First-principles data

- VHf2NbO8 [Cmm2, #35]: PBE max. atomic spin moment ms 1.651 μB
- Zn4WO7 [F-43m, #216], under biaxial strain of -2% in the (111) plane: LDA direction-averaged in-plane stress σip (positive for tension) -4.694 GPa
- zinc-blende cadmium telluride [F-43m, #216], under biaxial strain of +3% in the (111) plane: PBE lowest zone-centre optic mode frequency (negative when imaginary) 119.0 cm⁻¹
- Ti3GeO8 [Cm, #8], biaxially strained by +3% in the (100) plane, cell otherwise fixed: revPBE theoretical VBM–CBM gap 2.3 eV